Computed values

Within DFT-HSE06, Ta2TiO6 (Cm) is found to have a theoretical bandgap of 0.91 eV.